DFT results

According to hybrid DFT (HSE06), tetragonal Ba3AlSbO7 [I4mm] has an E_f of -2.51 eV per atom.

According to r2SCAN+rVV10, orthorhombic barium indate has a G of 43 GPa and an E of 113 GPa.

At the DFT (PBEsol) level, trigonal BiGaTeO6 (0001) [P312] shows an E_surf of 0.74 J/m^2.

According to DFT (r2SCAN), hexagonal Pr4N3Br [P63/mmc] has a room-temperature resistivity of 334.4 μΩ cm.

According to DFT (r2SCAN), monoclinic LiBa3N [C2/m] (NM calculation) has a cell volume per atom of 40.9 Å3/atom.

According to hybrid DFT (HSE06), ZnNiMnO4 [Imma] has a frequency ω of the mode with the highest IR intensity at the HSE06 level of 403 cm^-1, an IR intensity of the strongest mode (HSE06) of 1710 km/mol per formula unit, a HSE06 total integrated infrared absorption intensity per unit volume of 71.80 km/mol per Å³, a strongest IR line intensity normalized to the sum of all IR intensities, calculated with HSE06 of 34 % and a highest Γ-point phonon frequency without LO–TO splitting (HSE06) of 700 cm^-1.

According to r2SCAN+U, monoclinic ZrWO4 [P2/c] has a total magnetic moment per atom of 0.00 μB/atom.

According to a photodiode's simulation (drift-diffusion, with HSE06's gap and carriers and r2SCAN+rVV10's spectrum), monoclinic RhSnS [P21/c] has a PD bandwidth of 8.98 GHz, a bandwidth-efficiency product of 8.98 GHz, a photocurrent density at saturation of 977.8 A/cm² and a quantum efficiency η at λ = 980 nm of 100 %.

At the DFT (r2SCAN) level, trigonal Hf3MoZn2 (10-13) [P-3m1] shows an E_surf of 2.20 J/m^2.

At the DFT (r2SCAN) level, orthorhombic BaLaSi2 [Cmcm] shows a G of 33 GPa and an E of 79 GPa.

At the DFT (r2SCAN) level, orthorhombic Mo2B3 [Cmcm] shows an E_f of -0.39 eV per atom.

At the DFT (r2SCAN) level, hexagonal Sc3IrAl3Si2 [P-62m] shows a total magnetic moment per atom of 0.00 μB/atom.

According to hybrid DFT (HSE06), monoclinic BaLaMgRuO6 [Pc] has a calculated bandgap energy of 2.70 eV.

According to DFT (r2SCAN), hexagonal LiPd [P-6m2] has an electron-phonon resistivity at room temperature along the direction of highest conductivity of 2.23 μΩ cm.

At the AMSET (on HSE06's bands) level, rhombohedral CaZrN2 [R-3m] shows an electron mobility (μe) in the PD of 317.7 cm2/V·s and a μp in the photodiode of 146.9 cm2/V·s.

At the DFT (PBEsol) level, chalcopyrite zinc germanium phosphide [I-42d] (temperature: 300) shows a largest eigenvalue of the κl tensor at room temperature (Peierls–Boltzmann equation, DFT-PBEsol) of 40.74 W/mK, a κl,avg (300 K, isotopically pure, BTE, PBEsol) of 45.02 W/mK, a four-phonon scattering fraction for heat-carrying phonons at room temperature (BTE, PBEsol) of 12.0 %, a PBEsol BTE phonon MFP at 50% thermal conductivity accumulation at room temperature of 440.8 nm, a PBEsol lattice thermal conductivity κa at room temperature from the Peierls–Boltzmann equation of 40.74 W/mK and a b-axis lattice thermal conductivity κ_lat at room temperature (PBEsol, phonon BTE) of 40.74 W/mK. Experimentally, it has a thermal conductivity of 35 W/(m K) (single crystal, in the basal plane).